crystal & system & functional & remark & result \\
\hline
bare (0001)-oriented ruthenium surface & C atom (bonded to 3 H and Si; C-Si 1.86 Å; one of 2 alike) of intact adsorbed SiHMe3, coverage 0.99 per nm² & r2SCAN+rVV10 & at best metastable, as a reacted form is lower & shortest C–H bond 1.09 Å; C-H bond length (max) 1.10 Å; height h above the top non-H atom of the adsorbate-free slab 4.1 Å \\
amorphous HfO$_{2}$ surface at a coverage of 6.7 OH per nm² & C atom (bonded to 3 H and N; one of 6 alike) of intact adsorbed HfCp(NMe2)3, coverage 0.84 per nm² & r2SCAN+rVV10 & one small patch, and a learned potential made the glass; at best metastable, as a reacted form is lower; a bond of the surface opens & shortest C–H bond 1.09 Å; C-H bond length (max) 1.10 Å; C–N bond length 1.45 Å; height h above the top non-H atom of the adsorbate-free slab 4.2 Å \\
bare C54-TiSi2(001) & C atom (bonded to 3 H and C; 2.7 Å above the adsorbate-free surface's top heavy atom) of intact adsorbed AlEt3, coverage 0.64 per nm² & r2SCAN+rVV10 & the thin slab distorts; the surface is metastable, as it has a lower form & shortest C–H bond 1.09 Å; C-H bond length (max) 1.11 Å; internuclear distance of the carbon-carbon bond 1.54 Å \\
(101)-oriented α-cristobalite SiO$_{2}$ with a single-silanol surface concentration of 4.9 × 10¹⁴ cm⁻² & C atom (in C6H20InN3; bonded to 3 H and N; 1.2 Å above the adsorbate-free surface's top heavy atom) of reacted In(NMe2)3 (turned into C6H20InN3 (with H2 from the slab, on O)), coverage 0.61 per nm² & r2SCAN+rVV10 & other products may be lower & shortest C–H bond 1.09 Å; C-H bond length (max) 1.10 Å; C–N bond length 1.47 Å \\